Formula  System  Method  Remark  Result
the fourth transition state in the aqueous cleavage of the Si-O bond of SiF3-OHf(OH)3 (a cluster model of a silicate of Hf) by HF  3 further explicit waters, etchant at 1 mol/L, associative path; at this point: H transfer  ωB97M-V/SMD//B3LYP-D4  -  Wiberg bond order (WBO) of the silicon–oxygen bond to the leaving group 0.46; partial charge on the central Si from IAO population analysis 1.98 e; IAO charge on the leaving O -0.82 e
(2×2)-O/Ru(0001) (0.25 ML, hcp hollow)  N atom (bonded to O and Co) of intact adsorbed Co(CO)3(NO), areal coverage of 0.99 per square nanometer  r2SCAN+rVV10  -  bond length d(N-O) 1.15 angstrom; bond length d(N-Co) 1.63 angstrom; perpendicular height above the outermost heavy atom of the adsorbate-free substrate 2.7 angstrom
am-HfO2 with a surface OH concentration of 6.7 per nm²  surface Hf atom (bonded to 6 O, and to F of the adsorbate; 3.3 Å below the adsorbate-free surface's top heavy atom) beside intact adsorbed SF4, areal coverage of 0.84 per square nanometer  r2SCAN ΔSCF on r2SCAN+rVV10 geometries  its lab check passed, but had no case like this; one small patch, and a learned potential made the glass; its calibration, in a metal, may not carry over; less sure for a transition metal in a compound  Hf 4f7/2 core-level binding energy (CLBE, from the surface's pre-adsorption vacuum level, aligned to one measured peak) 20.87 eV
the gas-phase ligand exchange Sb(N(CH3)2)3 + AlCl3 → Sb(N(CH3)2)2Cl + Al(N(CH3)2)Cl2  -  ωB97X-D3(BJ)  -  entropy change of the reaction at 298 K and 1 bar 18.3 J/(mol K); zero-point energy difference (products minus reactants) 2.1 kJ mol⁻¹